Simulation summary

Q: What does r²SCAN+rVV10 on rescaled PBEsol geometries give for the (7 -1 1) facet of TiN [Fm-3m, cubic] (unreconstructed vicinal with (100) terraces, next-to-lowest-energy edge termination in PBEsol with chemical potentials halfway between their limits, least coordinated site 3-coordinate Ti, 0.5 N missing per repeat compared with bulk and terraces) (remark: not checked against measurements; run without spin, though a magnetic state lies lower)?
A: The workfunction is 3.2 eV.

Q: What does ωB97M-V/SMD//B3LYP-D4 with no outer waters give for the water-solvated [Sn(C<sub>3</sub>H<sub>2</sub>O<sub>4</sub>)(H<sub>2</sub>O)<sub>2</sub>] complex (distorted seesaw, singlet, ligand bound by 2 carboxyl O; ligand, in any protonation state: malonate)?
A: The minimum Wiberg bond order between Sn and a carboxyl O of the ligand is 0.43, the greatest Wiberg BO of any Sn–O(carboxy) bond is 0.47, the lowest Sn–O(H2O) WBI is 0.15 and the largest Wiberg index between tin and any aqua ligand is 0.31.

Q: What does PBEsol + a Boltzmann size-effect model give for beta-LiPb (single-crystalline, (110) top surface, I ∥ [001], specularity parameter p = 0 at all surfaces) (remark: not checked against measurements; its bulk resistivity comes from a calculation that missed its lab check; the phonons aren't converged; the lattice has imaginary phonons at 295 K in one or more functionals)?
A: The 295 K resistivity of a 5 nm-thick film is 16.5 micro-ohm cm, the 295 K resistivity of a 10 nm-thick film is 14.6 micro-ohm cm and the 295 K resistivity of a 20 nm-thick film is 13.6 micro-ohm cm.

Q: What does optB88-vdW on rev-vdW-DF2 geometries give for an ordered monolayer of the aminosilane C16H21NSi (O-H* + R-SiMe2(NMe2) → O-SiMe2R* + HNMe2, R = biphenyl-4-yl) on (0001) surface of β-Si<sub>3</sub>N<sub>4</sub> with OH and NH coverages of 6.0 and 6.0 nm⁻² (Γ = 2 molecules nm⁻², 1/cell) (remark: this kind of calculation missed its lab check; such changes were mostly too negative)?
A: The surface-dipole contribution to the work function change on coating (vacuum-level step, no band bending) is -1.20 eV.

Task: estimate the rev-vdW-DF2 result for the reaction CCCCC* → CCCC* + C* on Ru(0001) (remark: this method missed its lab check).
Answer: forward barrier E<sub>a</sub>,fwd, referenced to the adsorbed reactant 1.04 eV

Q: What does DFT (PBEsol) give for the band of the Al-O stretch of OH bonded to Al (mixed with the motion of the slab's own bonds; 8 modes per cell) on AlN(0001) with 0.75 ML OH and 0.25 ML H<sub>2</sub>O on the top-layer Al atoms (supercell cross-section 1.0 nm²) (remark: the slab has an unscreened polarization field)?
A: The mean bond distance of the stretching bonds is 1.777 Å.

Q: What does transition-state theory on r²SCAN+rVV10 give for HfCl4 adsorbed on disordered RuO2 layer on Ru(0001), with 3.8 OH per nm² (a model of ruthenium's native oxide) (1.57 nm² cell) (remark: not checked against measurements; includes a change of the surface's moments; one patch of a glass that a learned potential made)?
A: The Arrhenius E<sub>a</sub> for molecular desorption at 250 °C is 2.36 eV, the log10 of the desorption prefactor of the molecularly adsorbed species in s⁻¹ at 250 °C is 17.4, the log10 of the first-order rate constant for molecular desorption in s⁻¹ at 150 °C is -10.7, the log10 of the first-order rate constant for molecular desorption in s⁻¹ at 250 °C is -5.3, the log10 of the first-order rate constant for molecular desorption in s⁻¹ at 350 °C is -1.7 and the log10 of the first-order rate constant for molecular desorption in s⁻¹ at 450 °C is 0.9.

Task: estimate the HSE06 (partly with r²SCAN force constants) + T-matrix and Boltzmann transport result for Fe at an interstitial site in bixbyite In<sub>2</sub>O<sub>3</sub> (charge state +3, 5 unpaired electrons, free-carrier scattering neglected) (remark: the same calculation in r2SCAN missed its lab check on dopants that give free carriers; the defect's scattering is probably a little low; leaves out scattering by the defect's spin or reorientation).
Answer: lattice thermal conductivity at room temperature for a defect concentration of 1 × 10¹⁷ cm⁻³ 12.7 W/(m·K), κ<sub>L</sub> at room temperature with 1 × 10¹⁸ defects/cm³ 12.5 W/(m·K), κ<sub>L</sub> at room temperature with 1 × 10¹⁹ defects/cm³ 11.1 W/(m·K) and k<sub>ph</sub> (300 K, defect conc. 1e20 cm⁻³) 6.89 W/(m·K)